Simulation summary

crystal; symmetry; theory; K0 [GPa]
indium aluminum gallium selenide (In₂AlGaSe₆); P1; PET-OMat-S (machine-learned potential); 21
CsRbNa2ZrTiO6; Amm2; MACE-MPA-0 (machine-learned potential); 42
Cu₂Ga₂SeTe₃; C2; DFT-r2SCAN; 58
CaClNSr; R3m; PET-MAD-S 1.6 (machine-learned potential); 55
lutetium nitride (Lu₂N); R3̄m; HSEsol; 103
MgCd4Se5; I-4; PET-OMAD-S (machine-learned potential); 49
Na4ZnAs2; R-3m; PET-MAD-S 1.6 (machine-learned potential); 23
CHf₂N₃Ti₂; Imm2; PET-OMat-S (machine-learned potential); 256